DFT results

When InPS3Se (P1, triclinic) is calculated with HSE06 hybrid DFT, the theoretical minimum direct energy gap is 3.385 eV, the G_Hill is 12.25 GPa, the Young's modulus (Voigt–Reuss–Hill average) is 30.28 GPa, the Poisson's ratio (Voigt–Reuss–Hill average) is 0.236, the polycrystalline longitudinal sound velocity is 3.232 km/s and the polycrystalline shear wave velocity is 1.901 km/s.
When cubic LaCuO3 (at 8 GPa) is calculated with PBEsol+DMFT, the maximum long-time d-shell magnetic moment in the paramagnetic phase is 0.089 μ_B, the max. d-shell μ_inst is 0.942 μ_B and the quasiparticle mass renormalization is 1.290.
We ran DFT (PBEsol) on PdSn4 (Ccce, orthorhombic) (+2% biaxial strain parallel to (001)) (remark: doubtful) and found that its DOS near E_F (about ±0.2 eV) is 0.380 states/eV per atom and its E(ε) − E(0) is 5.013 meV per atom.
When ZrSi3CGe3 (P3m1, trigonal) is calculated with r2SCAN meta-GGA, the heat of formation is -0.05 eV/atom.
When IrPTe (Pmn21) is calculated with r2SCAN meta-GGA, the electron effective mass is 0.46 m_0.
When Ca3Ag2Ga (P4/mmm, tetragonal) is calculated with HISS, the lowest zone-center optical phonon frequency (negative if imaginary) is 60.62 cm⁻¹.
We ran DFT-LDA on ScY6GaN8 (P3m1, trigonal) (in the ScIn6GaN8 lattice) and found that its theoretical minimum direct energy gap is 2.305 eV.
When Sr2As2O2S3 (C2/m, monoclinic) is calculated with EV93, the harmonic average of the effective mass of holes over crystal directions is 0.421 m_0.